an unsupported 8-cation-layer ZrO2 (100) slab cleaved from the tetragonal P42/nmc phase (top and bottom surfaces each with 1 additional O bonded as peroxide per 37 Å² in-plane cell, indices in the 3.6 × 3.6 × 5.2 Å basis) was studied in PBEsol on r2SCAN+rVV10 geometries (remark: not checked against measurements; it may have no barrier to the lower form; only metastable), where its surface energy γ (mean of both faces, relative to the crystal and free O2 at 0 K) equals 1.46 J m⁻², its relative energy ΔE taking the bulk m-phase (P21/c) and isolated O2 at 0 K as zero equals 503.6 meV per cation and its absolute electrostatic potential energy difference between the vacuum regions on either side of the slab equals 0.00 eV.

Within LDA on r2SCAN+rVV10 geometries, an M-phase (P21/c) HfO2 (011) film with 3 layers of metal ions and vacuum on both sides (zero adsorbate coverage) (remark: not checked against measurements) is found to have a surface energy γ (mean of both faces) of 1.99 J m⁻², an energy with respect to the bulk monoclinic (P21/c) phase of 1546.2 meV per cation and an absolute electrostatic potential energy difference between the vacuum regions on either side of the slab of 0.60 eV.

a free-standing (011) film of 8 cation layers cut from monoclinic (P21/c) Hf0.5Zr0.5O2 (Hf and Zr in alternate planes, with 1 × (O replaced by 2 F) on each face per 38 Å² cell) was studied in one-shot HSE06 on r2SCAN+rVV10 orbitals and geometries (remark: not checked against measurements), where its surface energy γ (mean of both faces, relative to the crystal and free HF and H2O at 0 K) equals 0.17 J m⁻², its total energy referenced to the monoclinic (P21/c) bulk crystal and isolated HF and H2O at T = 0 K equals 50.5 meV per cation, its formation energy of the F-substituted slab from the clean slab and HF with loss of H2O, per O replaced by 2 F (negative if favourable) equals -3.225 eV and its ionisation energy change ΔIE from the bare film (bulk band-edge reference, two-face average) equals 1.94 eV.